Calculated properties

When a substitutional Be dopant (Be_Si) in diamond cubic Si [Fd3̄m] (charge -1, spin 1/2, about C3v symmetry, nucleus: Si with 1 Be at 2.20 Å and 3 Si at 2.35 to 2.37 Å, 3.65 Å from the atom with the most spin, mean of 3 alike) is calculated with PBEsol on HSE06 geometries (remark: probably depends on the cell's size; the isotropic part lacks core polarization), the isotropic ²⁹Si hyperfine coupling a is -3.87 MHz and the axial ²⁹Si hyperfine coupling b (A∥ = a + 2b) is -2.53 MHz.